| Crystal | Symmetry | System | Method | Remark | Result | lab value |
|---|---|---|---|---|---|---|
| LiNbO3-type FeGaO3 | R3c | - | r²SCAN+U | - | elongation of the Wulff polyhedron 1 | - |
| Na8GdGa5Ge6O24(BH4)2 | P-4 | - | r2SCAN | the magnetic order is undecided | largest local moment 6.80 μ_B; saturation magnetisation μ_0M_s 0.11 T; FM stabilisation energy against the most favourable competing order 0.0 meV per magnetic atom | - |
| N11Si6Sm3 | P4bm | - | r2SCAN | - | bulk modulus K 159 GPa | - |
| V2Mo2O11 | P-1 | - | HSE06 | - | computed Eg (direct) 2.72 eV | - |
| Ca4N4Ti | P-1 | - | r2SCAN | - | net spin moment 0.00 μB/atom | - |
| Mo5Si | P42/mmc | no spin | r2SCAN | - | average volume per atom 15.0 Å³ per atom | - |
| Ir2Mo | Pnma | - | r²SCAN, from the Fermi surface | - | direction-averaged plasma frequency 3.80 eV | - |
| Hg3Cd4O6(OH)Cl | C2/m | - | HSE06 | - | computed Eg 1.84 eV | - |
| Cs3Cu6I13O4Y4 | Pmma | - | PBEsol | - | volumetric mass density 5.28 g/cm³ | - |
| Nd3Ni7B2 | P63/mmc | (0001) surface | r2SCAN | - | r2SCAN-calculated energy of nondissociative adsorption of CH4 -0.19 eV | - |
| O12Te2Ti3 | P312 | - | HSE06 | - | computed Eg 3.69 eV | - |
| Li3SbSe4 | Pna21 | - | HSE06 | - | computed Eg 2.27 eV | - |
| RhIr3Si2 | P-4m2 | (112) surface | r2SCAN | - | WF 5.03 eV | - |
| CrF16La16Ni7O24 | P-1 | - | r²SCAN+U | - | shear modulus G 49 GPa; Young's modulus (Y) 128 GPa | - |
| C2CaO6Sr | Pmc21 | (010) facet | r2SCAN | - | ionization potential (IP) 5.94 eV | - |
| Hf9N24Ta7 | Pm | (102) facet | r2SCAN | - | surface energy 1.86 J/m² | - |
| Fe5Ni4 | C2/m | - | r2SCAN | - | computed Eg 0.00 eV | - |
| LuTe2 | P-3m1 | - | vdW-DF-cx | - | net spin moment 0.00 μB/atom | - |
| FeO | C2/m | - | r2SCAN | - | formation energy from the elements -1.25 eV/atom | FeO (Fm-3m): formation enthalpy = -271.9 kJ/mol (298 K) |
| N2O2ReSiZn | Cm | - | PBEsol | - | bulk modulus K 256 GPa | - |
| Hf29MnN40 | C2/m | - | r2SCAN | - | formation energy from the elements -1.81 eV/atom | - |
| Ga3Lu | P63/mmc | H(i) | BEEF-vdW | - | single-atom hydrogen binding energy in the host -0.79 eV; volume change on inserting one H atom 5.8 Å³; ΔM_tot of the cell on adding one H atom 0.00 μ_B | - |
| B3CN2Na | Cmcm | - | HSE06 | - | formation energy from the elements -0.83 eV/atom | - |
| Ca5Ge3Lu | Imm2 | - | PBEsol | - | bulk modulus K 43 GPa | - |